| formula | symmetry | method | remark | Zn2Al3–In2Al3 mixing energy (C2/m endmembers as reference) [meV atom⁻¹] |
|---|---|---|---|---|
| ZnInAl3 | P-1, #2 | GGA-PBE | doubtful: it includes the strain energy of another functional's geometry | 44.19 |